{"compound": "Ir(111)-(2×2) with 0.25 ML of O in fcc sites", "system": "Cl atom (in ClSi; bonded to Si) of reacted SiH3Cl (split into ClSi (on Ir and O), 2 × H (on Ir) and OH (with O from the slab, with no bond to the surface)), 0.98 nm⁻² coverage", "method": "r2SCAN ΔSCF on r2SCAN+rVV10 geometries", "remark": "not checked against measurements; other products may be lower", "core-level Cl 2p3/2 binding-energy shift (relative to Cl bonded to Si in gaseous SiH3Cl, after adding the adsorbate-free surface's work function) [eV]": -1.83, "initial-state part of the Cl 2p3/2 shift (relative to Cl bonded to Si in gaseous SiH3Cl, after adding the adsorbate-free surface's work function) [eV]": 0.50, "final-state (screening) part of the Cl 2p3/2 shift (relative to Cl bonded to Si in gaseous SiH3Cl, after adding the adsorbate-free surface's work function) [eV]": -2.33}
{"compound": "AlMe2Cl adsorbed on hydroxylated tetragonal SrTiO3(001), SrO-ended, with 3.3 OH that bridge two Sr and 3.3 lattice OH per nm²", "system": "non-dissociative adsorption, θ = 0.83 nm⁻²", "method": "r2SCAN+rVV10", "remark": "partly dissociated, with a bond stretched by over 18%; the real surface's reconstruction is left out; the surface is metastable, as it has a lower form", "net Bader charge on the adsorbate [e]": 0.02, "vacuum level shift on adsorption [eV]": 1.06}
{"compound": "gas-phase dissociative ionization e⁻ + OEt → MeCHO⁺ + H + 2 e⁻", "system": "parent molecule: ethoxyl radical", "method": "r2SCAN-D4//ωB97X-D3(BJ)", "remark": "not checked against measurements; a structure keeps a stray imaginary mode", "thermochemical threshold energy at 0 K [eV]": 10.72}
{"compound": "clean IrO₂(110) slab", "system": "surface Ir atom (bonded to 5 O; 1.3 Å below the surface's top heavy atom; one of 6 alike)", "method": "PBEsol ΔSCF on r2SCAN+rVV10 geometries", "remark": "its lab check passed, but had no case like this; the thin slab distorts; its calibration, in a metal, may not carry over", "core-level Ir 4f7/2 binding energy (from the Fermi level, calibrated to one measured line) [eV]": 61.24}
{"compound": "Au", "space_group": "Fm-3m", "system": "free-standing 0.57 nm diameter [100] nanowire, 6 atoms per unit cell", "method": "PBEsol on rescaled r2SCAN geometries", "remark": "partly reconstructed from the ideal cut", "density of states at the Fermi level [states/(eV atom)]": 0.220}
{"compound": "the Σ29 (520)[001] symmetric tilt grain boundary in fluorite NiSi2", "method": "r2SCAN", "remark": "a lower structure may exist", "shortest Ni-Ni distance [Å]": 2.44, "shortest Ni-Si distance [Å]": 2.19, "shortest Si-Si distance [Å]": 2.38}
{"compound": "amorphous Ga2O3", "system": "Ga atom (bonded to 4 O at 1.80 to 1.91 Å), defect-free, quenched sample 2", "method": "LAK on r2SCAN geometries", "remark": "such values missed their lab check; a learned potential made the glass", "quadrupole coupling C_Q of ⁷¹Ga [MHz]": -26.2}
{"compound": "the gas-phase reaction W(vinyl)F5 → WF5 + vinyl", "method": "a collision-limit estimate on CCSD(T)//PBE0-D3(BJ)", "remark": "not checked against measurements", "log10 of an upper bound on the high-pressure rate constant in s⁻¹ (200 °C)": -6.0, "log10 of an upper bound on the high-pressure rate constant in s⁻¹ (300 °C)": -1.5, "log10 of an upper bound on the high-pressure rate constant in s⁻¹ (400 °C)": 1.6}
{"compound": "Heusler Cu2TiIn", "space_group": "Fm-3m", "system": "r2SCAN structure", "method": "LAK", "product ρλ of resistivity and mean free path (constant mean free path) [×10⁻¹⁶ Ω m²]": 12.4}
{"compound": "gaseous Ti(MeCp)I3", "system": "name: triiodo(methylcyclopentadienyl)titanium", "method": "ωB97M-V//ωB97X-D3(BJ)", "remark": "not checked against measurements; far from the other functionals; probably a little low, as the bonds to iodine come out too short", "anion vertical detachment energy [eV]": 2.98}
{"compound": "polar orthorhombic (Pca21) ZrO2 with Cd on 3.12% of the cation sites and compensating vacancies on 1.56% of the O sites", "system": "stress-free, one quasi-random Zr31CdO63 cell, single domain, axis 1 the long one and 3 along the polarization as counted from fluorite", "method": "PBEsol", "remark": "not checked against measurements", "elastic constant C11 [GPa]": 350, "elastic constant C22 [GPa]": 358, "elastic constant C33 [GPa]": 356, "elastic constant C23 [GPa]": 124, "elastic constant C13 [GPa]": 114, "elastic constant C12 [GPa]": 142}
{"compound": "gas-phase DEA reaction C₃F₃ + e⁻ → CFCCF + F⁻", "system": "parent molecule: trifluoropropargyl radical", "method": "PBE0-D3(BJ)//ωB97X-D3(BJ)", "remark": "not checked against measurements; a ground state's spin is unsure", "thermochemical threshold energy at 0 K [eV]": 1.71}
{"compound": "a regular O atom near the interface of amorphous SiO2 on amorphous InGaZnO4", "system": "1.5 Å into the amorphous SiO2 from interface 2, total charge +1, reaction: among the atoms of O-H, a step that breaks Ga-O, Zn-O, Zn-O and O-H and forms Ga-O and O-H", "method": "HSE06", "remark": "one path at one site in one model; an end point may not be fully relaxed; the path dips below its start; not checked against measurements", "reaction energy (final less initial state) [eV]": 0.14}
{"compound": "aqueous-phase scission of the silicon–oxygen bond in SiF₃-OSi(OH)₃ (a molecular model for SiO₂) by the H₂PO₄⁻ ion", "system": "plus 3 explicit H2O, etchant conc. 1 M, proceeding associatively", "method": "r2SCAN-D4/SMD//B3LYP-D4", "remark": "this method missed its lab check; no saddle was found, so a constrained structure stands in for it", "Gibbs energy of the first transition state relative to the separated reactants (Si-O forms, 25 °C) [kJ/mol]": -8.2}
{"compound": "elementary step cyclo[C(CC)CHCHC(CH₂)CHCH]* + O* -> cyclo[C(CC)CHCHC(CH)CHCH]* + OH* on the Ru(0001) surface", "method": "harmonic transition-state theory on RPBE//rev-vdW-DF2", "log10 of the forward rate constant in s⁻¹ (200 °C, per site at unit coverages)": -3.0, "log10 of the forward rate constant in s⁻¹ (300 °C, per site at unit coverages)": -0.2, "log10 of the forward rate constant in s⁻¹ (400 °C, per site at unit coverages)": 1.7, "log10 of the backward rate constant in s⁻¹ (300 °C, per site at unit coverages)": 5.8}
{"compound": "the gas-phase dissociative electron attachment e⁻ + SiH2(NsBu2) → SiH(NsBu2) + H⁻", "method": "PBE0-D3(BJ)//ωB97X-D3(BJ)", "remark": "not checked against measurements", "thermochemical threshold energy at 0 K [eV]": 1.63}
{"compound": "gas-phase dissociation SiMeEt → SiMe + C2H5", "method": "PBE0-D3(BJ)//ωB97X-D3(BJ)", "remark": "not checked against measurements", "bond dissociation energy at 0 K [eV]": 2.86}
{"compound": "body-centered cubic Ta", "system": "migration of the C interstitial, path: the lowest for long-range travel", "method": "RPBE", "migration barrier [eV]": 1.53}
{"compound": "restructured a-Si₃N₄ with NH₂ and NH groups after adsorption of 0.9 HF molecules per nm²", "system": "simulation cell with a 1.16 nm² cross-section parallel to the surface", "method": "r2SCAN+rVV10", "remark": "a rebuilt layer, which a real surface needn't reach; from a provisional projection; one patch of a glass that a learned potential made", "mean H-N ICOHP (added H bonded to 1 N) [eV]": -9.53, "mean H-N bond order ICOBI (added H bonded to 1 N)": 0.79}
{"compound": "MeSH adsorbed on bare β-Mo2N(001)", "system": "non-dissociative adsorption, θ = 0.69 nm⁻²", "method": "vdW-DF2", "remark": "the same calculation in r2SCAN+rVV10 missed its lab check; the surface is metastable, as it has a lower form; at best metastable, as a reacted form is lower in r2SCAN+rVV10", "adsorption energy (negative if bound) [eV]": -0.96}
{"compound": "a free-standing (101) film of 8 cation layers cut from polar orthorhombic (Pca21) ZrO2", "system": "polar axis c, with 1 × (NH2⁻ added on the positive face and H⁺ added on the negative face) per 37 Å² cell", "method": "r2SCAN+rVV10", "remark": "the same calculation in HSE06 missed its lab check; sensitive to the arrangement of H; the k-mesh can miss a band edge", "ionisation energy (from the bulk band edge, polarization's positive face) [eV]": 6.35, "ionisation energy (from the bulk band edge, polarization's negative face) [eV]": 6.17}
{"compound": "ordered Ga₀.₁₂₅Al₀.₈₇₅N", "space_group": "Cm", "system": "Mo_{Ga}, alloy with an ordered atomic arrangement", "method": "r2SCAN", "remark": "this charge state isn't settled", "Bader charge of the Mo atom (defect charge 0) [e]": 1.53}
{"compound": "amorphous 4:2:3 indium-gallium-zinc oxide", "system": "O atom (bonded to 2 Ga and 2 Zn; to 1 In, 2 Ga and 1 Zn without the defect; 2.23 Å from the defect) at interstitial H (charge -1; as a hydroxyl; nearest metals Ga at 2.3 Å, Zn at 2.5 Å, Zn at 2.5 Å, Zn at 2.5 Å and Ga at 2.6 Å)", "method": "LAK on r2SCAN geometries", "remark": "such values missed their lab check; a learned potential made the glass; it may ionize in a larger cell; metals trap two of the electrons, and in HSE06 such forms are almost never as stable as charge +1", "quadrupole coupling C_Q of ¹⁷O [MHz]": -2.14}
{"compound": "gas-phase reaction WOCl → WCl + O", "method": "CCSD(T)//PBE0-D3(BJ)", "remark": "not checked against measurements", "reaction enthalpy at 298 K [kJ/mol]": 733.7}
{"compound": "monoclinic ZrO₂(010) slab contacted on both sides by TiN(001), with a surplus of 5.5 O atoms nm⁻²", "system": "O vacancy (2.0 Å into the monoclinic ZrO2(010) from the electrode's outer plane; nearest its centre are O at 0.9 Å, Zr at 2.1 Å and Ti at 2.2 Å) in a stack", "method": "PBEsol on r2SCAN geometries", "remark": "atoms' shifts narrowly missed their lab check; one small model of the interface; includes a wider rearrangement of the stack; atoms move off their sites; the defect has rebonded away from its first site", "initial-state Zr 3d binding-energy shift caused by the defect (one atom 2.7 Å from the defect's centre) [eV]": 0.04, "initial-state O 1s binding-energy shift caused by the defect (one atom 2.7 Å from the defect's centre) [eV]": 0.11, "initial-state N 1s binding-energy shift caused by the defect (one atom 2.8 Å from the defect's centre) [eV]": 0.15, "initial-state O 1s binding-energy shift caused by the defect (one atom 2.8 Å from the defect's centre) [eV]": 0.17, "initial-state Zr 3d binding-energy shift caused by the defect (one atom 2.8 Å from the defect's centre) [eV]": 0.33, "initial-state Ti 2p binding-energy shift caused by the defect (one atom 2.8 Å from the defect's centre) [eV]": -0.07}
{"compound": "zinc-blende Ge₀.₅Si₀.₅", "system": "Cr_{Si}", "method": "r2SCAN with HSE06 band edges", "remark": "unreliable, as a larger cell changes the relaxation energy greatly; this method missed its lab check on levels", "mean phonon energy (hole capture at charge -1) [meV]": 27}
{"compound": "thermal ALD of Mo on Mo(110) using MoO₂(acac)2 followed by HCOOH", "system": "doses: 10 Pa for 2 s then 100 Pa for 10 s, with 5 s purges, acac: acetylacetonate", "method": "a mean-field microkinetic model on optB88-vdW//rev-vdW-DF2 (worse than guessing on published processes)", "remark": "this model missed its lab check; the model has no sink for the precursor's carbon, so any that stays limits growth; saturation is unsure, as dense layers rebuild the surface; no growth of Mo, with solid C favoured; that may be false, as this functional puts deposition too far uphill", "net Mo growth per cycle (100 °C) [atoms/nm²]": 0.00, "net Mo growth per cycle (200 °C) [atoms/nm²]": 0.00, "net Mo growth per cycle (300 °C) [atoms/nm²]": 0.00}
{"compound": "bare rutile TiO2(110)", "system": "reaction Ti* + 2 Al(CH3)3(g) → [2 Al in Ti's place, with 2 CH3 adsorbed]* + Ti(CH3)4(g) at a top Ti atom (originally bonded to 5 O), 1.15 nm² cell", "method": "rev-vdW-DF2//r2SCAN+rVV10", "remark": "not checked against measurements; a state may be metastable; sensitive to the slab's thickness; the new atom lies far from the old one's site", "reaction energy of the conversion [eV]": -1.37}
{"compound": "NiSi", "space_group": "Pnma", "system": "MnP-type, b < a < c, uniaxial tension along [011], all other stress components relaxed", "method": "RPBE", "remark": "the same calculation in r2SCAN missed its lab check; the functionals may not fail in the same way; not well converged with the k-mesh, so an early peak may not be real", "ideal tensile strength (first peak of the true stress) [GPa]": 8.55}
{"compound": "Ti₂CN", "space_group": "I4₁/amd", "system": "vacancy-assisted Ru migration, ordered-alloy cell, substitutional defect at Ti as a complex with a Ti monovacancy", "method": "RPBE on r2SCAN geometries", "remark": "the same calculation in r2SCAN missed its lab check", "activation energy of diffusion at a fixed vacancy concentration [eV]": 3.53}
{"compound": "AlCl₃ adsorbed on unpassivated 4H-SiC(11-20)", "system": "non-dissociative adsorption, θ = 0.93 nm⁻²", "method": "RPA+rSE@PBEsol//r2SCAN+rVV10", "remark": "not checked against measurements; counts from the monomer, though the vapour can be largely dimers", "adsorption energy (negative if bound) [eV]": -3.47}
{"compound": "gas-phase electron-impact dissociative ionization Rh(O)H + e⁻ → O⁺ + RhH + 2e⁻", "method": "CCSD(T)//ωB97X-D3(BJ)", "remark": "not checked against measurements; some of this molecule's thresholds have a large triples correction", "thermochemical threshold energy at 0 K [eV]": 17.33}